{"formula": "SnSiGe2", "sg": "P-4m2", "case": "+2.4% strain applied along the [001] axis", "xc": "PBEsol", "mean atomic volume [Å^3/atom]": 26.0}
{"formula": "IrNa4O4", "sg": "I4/m", "case": "P = 5 GPa", "xc": "PBEsol", "mean atomic volume [Å^3/atom]": 12.2}